First-principles data

We ran RPBE on Mg solute at the (11-21)[1-100] STGB in hcp Ru (solute coverage 1.19 atoms/nm²) (remark: the same calculation in r2SCAN missed its lab check) and found that its impurity segregation energy at its preferred segregation site, relative to its preferred site in bulk ruthenium (negative if bound) is -0.56 eV.